Computed values

HISS predicts that a neutral Ti-on-Mo antisite in Ti3MoSi4 in Cmc21 (32-atom cell) has a density of states within about 0.4 eV of the Fermi level of 0.390 states/eV per atom. r²SCAN+D3(BJ)-ATM gives a neutral Ta-on-Mo antisite (next to 3 Mo, 2 Ta and 3 W) in Ta4W3Mo4 in C2/m (44-atom cell) a density of states within about 0.4 eV of the Fermi level of 0.540 states/eV per atom. r²SCAN+SOC predicts that an In substitutional on Sn (In(Sn)) in ScPt₉Sn₂ in #123 (substitution level 1/4) has a density of states within about 0.4 eV of the Fermi level of 0.492 states/eV per atom. LAK gives TiNH in #129 a density of states within about 0.4 eV of the Fermi level of 0.187 states/eV per atom. GFN1-xTB (tight binding) gives Sb substituting for Se (site 1 of 3) in Nb2W2S5Se3 in Pm (1 in 6) a density of states within about 0.4 eV of the Fermi level of 0.815 states/eV per atom. DFT-LDA predicts that RhCo₈S₈ in #139 has a density of states within about 0.4 eV of the Fermi level of 0.442 states/eV per atom. WC predicts that Pt substituting for Ag in AgCu6 in I4/mmm (1 in 5) has a density of states within about 0.4 eV of the Fermi level of 0.283 states/eV per atom. PBEsol+SOC predicts that a Co substitutional on Ni (Co(Ni)) (site 4 of 5) in WNi₁₂Zn₃ in #123 (8.33% Co doping) has a density of states within about 0.4 eV of the Fermi level of 1.085 states/eV per atom, a net spin moment of the cell of 3.305 μB, a largest spin moment on one atom of 0.518 μB and a largest orbital moment on one atom, in size of 0.037 μB. r²SCAN+rVV10 predicts that TaWCr₂ in #225 has a density of states within about 0.4 eV of the Fermi level of 0.590 states/eV per atom. DFT (PBEsol) predicts that La2FeCoGe4 in Pm has a density of states within about 0.4 eV of the Fermi level of 0.814 states/eV per atom, a spin polarisation near the Fermi level of -22.94 % and a largest spin moment on one atom of 1.103 μB. OFR2 gives Ta₂Ge in #140 a density of states within about 0.4 eV of the Fermi level of 0.596 states/eV per atom. r2SCAN meta-GGA gives a Zn substitutional on Mn (Zn(Mn)) in MnGaGe in #129 (substitution level 1/8) a density of states within about 0.4 eV of the Fermi level of 0.393 states/eV per atom, a spin polarisation near the Fermi level of -20.57 %, a net spin moment of the cell of 21.82 μB and a largest spin moment on one atom of 3.405 μB. vdW-DF3-opt1 gives a neutral Si-on-Sn antisite (site 4 of 4) in Si3GeSn2 in P3m1 (36-atom cell) a density of states within about 0.4 eV of the Fermi level of 0.188 states/eV per atom. HISS predicts that neutral interstitial O (Oᵢ) in BaAg₂Al₂ in #129 (30-atom supercell) has a density of states within about 0.4 eV of the Fermi level of 0.403 states/eV per atom. DFT (PBEsol) predicts that Ti₃Ni₂Al in #123 has a density of states within about 0.4 eV of the Fermi level of 1.102 states/eV per atom. DFT (PBEsol) gives a Pb substitutional on Al (Pb(Al)) (site 1 of 2) in D022 TaAl₃ (substitution level 1/27) a density of states within about 0.4 eV of the Fermi level of 0.231 states/eV per atom. r2SCAN meta-GGA gives a neutral Ir antisite on the Co site (Ir(Co)) (site 2 of 5) in IrCo₁₄Ni in #123 (32-atom supercell) a density of states within about 0.4 eV of the Fermi level of 0.814 states/eV per atom, a spin polarisation near the Fermi level of -65.71 %, a net spin moment of the cell of 54.97 μB and a largest spin moment on one atom of 2.003 μB. r2SCAN meta-GGA predicts that a P substitutional on Te (P(Te)) in HfZrCTe in #186 (substitution level 1/8) has a density of states within about 0.4 eV of the Fermi level of 0.210 states/eV per atom. r2SCAN meta-GGA gives a neutral W vacancy (site 1 of 2) in TaW3S8 in Imm2 (24-atom cell) a density of states within about 0.4 eV of the Fermi level of 0.334 states/eV per atom. DFT (PBEsol) gives Sr₂ScTiO₆ in #225 a density of states within about 0.4 eV of the Fermi level of 0.547 states/eV per atom, a shear modulus (Hill average) of 86.26 GPa, a Young's modulus (Hill average) of 218.6 GPa, an elastic constant C11 of 312.4 GPa, an elastic constant C12 of 78.21 GPa and an elastic constant C44 of 70.19 GPa. r2SCAN meta-GGA gives a neutral Zr antisite on the Hf site (Zr(Hf)) in HfZr₂ in #191 (36-atom supercell) a density of states within about 0.4 eV of the Fermi level of 0.824 states/eV per atom. SCAN+rVV10 predicts that Ce2YCd9 in Immm has a density of states within about 0.4 eV of the Fermi level of 0.590 states/eV per atom, a spin polarisation near the Fermi level of 45.09 % and a largest spin moment on one atom of 0.999 μB. HSE06 hybrid DFT gives a neutral Cu-site vacancy (V(Cu)) (site 2 of 3) in Na₈Cu₅O₁₀ in #8 (46-atom supercell) a density of states within about 0.4 eV of the Fermi level of 0.080 states/eV per atom, a spin polarisation near the Fermi level of 50.04 %, a net spin moment of the cell of 3 μB and a largest spin moment on one atom of 0.683 μB. r²SCAN+SOC predicts that neutral interstitial C (Cᵢ) in Pd₅AuIn₆ in #10 (24-atom supercell) has a density of states within about 0.4 eV of the Fermi level of 0.271 states/eV per atom. DFT-LDA gives a C substitutional on S (C(S)) in rock-salt ScS in #225 (substitution level 1/16) a density of states within about 0.4 eV of the Fermi level of 0.535 states/eV per atom. DFT (PBEsol) gives a neutral Au-site vacancy (V(Au)) (next to 1 Au and 2 Ga) in Sr₂Au₃Ga in #25 (24-atom supercell) a density of states within about 0.4 eV of the Fermi level of 0.517 states/eV per atom. DFT (PBEsol) gives an O substitutional on C (O(C)) in Mn₃GeC in #140 (substitution level 1/8) (remark: doubtful) a density of states within about 0.4 eV of the Fermi level of 0.696 states/eV per atom, a spin polarisation near the Fermi level of -6.42 %, a net spin moment of the cell of 7.13 μB and a largest spin moment on one atom of 1.998 μB. r2SCAN meta-GGA gives PdPtAg₇ in #174 a density of states within about 0.4 eV of the Fermi level of 0.313 states/eV per atom and an energy of mixing from Pd2Ag7 and Pt2Ag7 in the P-62m structure of -0.523 meV/atom. r2SCAN meta-GGA predicts that RhPd₃Au₅ in #44 has a density of states within about 0.4 eV of the Fermi level of 0.910 states/eV per atom. optB88-vdW gives SrMgAu₂Zn in #5 a density of states within about 0.4 eV of the Fermi level of 0.451 states/eV per atom. WC gives BaCrNiAs₂ in #119 a density of states within about 0.4 eV of the Fermi level of 0.536 states/eV per atom, a spin polarisation near the Fermi level of 46.95 % and a largest spin moment on one atom of 2.233 μB. r²SCAN+rVV10 gives Hf₆NbC₇ in #166 a density of states within about 0.4 eV of the Fermi level of 0.178 states/eV per atom.